DFT results

compound  symmetry  case  theory  energy of formation [eV]
CdZn7S6Te2  P3m1  neutral Zn interstitial, 48-atom cell, from the pure elements  PBEsol  2.20